WMoSTe3 (space group P21/m) by r2SCAN+rVV10 -> formation energy from the elements -0.36 eV atom⁻¹
Ce₂S₃(010) surface (space group Pnma), slab thickness = 7.9 Å by GGA-PBEsol -> mean distance to the closest neighbouring atom 2.691 Å, z_max − z_min of the slab's atomic positions 6.323 Å, closest atom–atom distance 2.642 Å
Zr₅C₃Sn₂ (space group C2/m), substitutional boron on the carbon site (site 2 of 2), substituted fraction x = 1/9 by PET-OMat-S (machine-learned potential) -> substitutional energy 0.94 eV
VOCl (space group Pmmn), sheet, 2 layers thick by LDA -> net magnetization 0.67 μB/atom
FeBa₃Sb₂O₆(101̄0) surface (space group P3̄m1), slab thickness = 5.0 Å by vdW-DF (remark: not the ground state) -> electronic DOS in a window of about ±0.2 eV centered on the Fermi energy 0.675 states/eV per atom, spin polarisation in the vicinity of the Fermi level -10.25 %, highest spin magnetic moment among all atomic sites 2.974 Bohr magnetons
V3W5 (space group P4/mmm), neutral W vacancy (next to 5 V and 9 W), 32-atom cell, V-rich by optPBE-vdW (remark: doubtful: it includes the strain energy of another functional's geometry) -> E_form 3.50 eV
ordered Hf₀.₅Zr₀.₅IrW (space group Imm2) by GGA-PBEsol (remark: doubtful: the cell and its end members may not have kept one structure) -> mixing enthalpy with respect to F4̄3m HfZrW₄ and F4̄3m HfZrIr₄ -63.91 meV atom⁻¹
Nb₂SnBaO₈ (space group C2/m) by HSE -> a-axis lattice constant 9.193 Å, unit-cell edge length b 5.974 Å, lattice parameter c 7.727 Å, volumetric mass density 4.460 g cm⁻³, mean distance to the closest neighbouring atom 1.919 Å, angle between the a and c axes of the conventional cell 90.88 degrees